{"formula": "NiPdCoFe", "sg": "P4mm", "case": "(110) slab, t_film = 3.6 Å", "xc": "PBEsol", "γ_surf [J/m²]": 2.28}
{"formula": "Al₅TaTi₄", "sg": "P4/mmm", "case": "(110) slab, t_film = 7.9 Å", "xc": "PBEsol", "γ_surf [J/m²]": 1.91}
{"formula": "SrY2S3", "sg": "P-3m1", "case": "(11-20) surface, 7.9 Å film", "xc": "MS-B86bl", "remark": "doubtful: it includes the strain energy of another functional's geometry", "γ_surf [J/m²]": 0.90}
{"formula": "In₃AgPt₂Y₃", "sg": "P6̄2m", "case": "(101̄0) slab, t_film = 6.7 Å", "xc": "r2SCAN", "γ_surf [J/m²]": 1.42}